Calculated properties

PBEsol at r²SCAN's lattice gives N on As's site next to a vacancy of As in zinc-blende GaAs (F-43m) (charge +1, C1 symmetry) (remark: the cell may be too small) a d_min(N–Ga) at the defect (64-atom host supercell, 1 k-point) of 1.967 Å.